Computed values

formula, case, theory, remark, result
Co diffusion along the Σ7 (321)[-111] symmetric tilt grain boundary in fcc Cu, -, PBEsol, the same calculation in r2SCAN missed its lab check, "vacancy-mediated migration barrier of substitutional Co on Cu sites along [-111], as an Co–vacancy pair 0.88 eV; vacancy-mediated migration barrier of substitutional Co on Cu sites along [1-45], as an Co–vacancy pair 0.88 eV; energy barrier for Co interstitial or interstitialcy migration along [-111] 0.89 eV; energy barrier for Co interstitial or interstitialcy migration along [1-45] 0.89 eV"
Co diffusion along the coincidence interface of Cu(111) with C-terminated 3C-SiC(-1-1-1), "13:9 heterointerface supercell, azimuthal angle 13.9°, misfit strain of -1.4% and -1.4% accommodated in SiC", PBEsol, the same calculation in r2SCAN missed its lab check; an idealized interface, "vacancy-mediated migration barrier of substitutional Co on Cu sites along [-101], as an Co–vacancy pair 0.92 eV; vacancy-mediated migration barrier of substitutional Co on Cu sites along [1-21], as an Co–vacancy pair 0.92 eV"